- ZrTi2S6 (zirconium titanium sulfide) (P-31m): r²SCAN+rVV10 (remark: without LO-TO splitting) highest phonon wavenumber at q = 0 (without LO–TO splitting) 360 cm^-1
- InI2Br (I4/mmm): r²SCAN+rVV10 crystal density 5.06 g/cm^3, energy above the lowest-energy combination of other phases 155 meV atom⁻¹, cohesive energy 2.35 eV per atom
- ThSbSe (P4/nmm): DFT-PBEsol phonon-limited electrical resistivity at room temperature in the lowest-resistivity direction 9.98 uOhm cm, ρ_max/ρ_min over crystal directions 15.62, Ziman resistivity ρe-ph at T = 77 K 2.79 uOhm cm, temperature coefficient of resistivity (TCR) due to electron-phonon scattering at room temperature 0.35 % per K, Drude transport lifetime τtr at room temperature 16.0 fs, PBEsol plasma energy 4.59 eV
- PtSe2 (platinum selenide) (P-3m1): hybrid DFT (HSE06) calculated energy gap 0.85 eV [observed: PtSe2 (1T, P-3m1): band gap = 0.62 eV (film, bilayer, scanning tunneling spectroscopy)]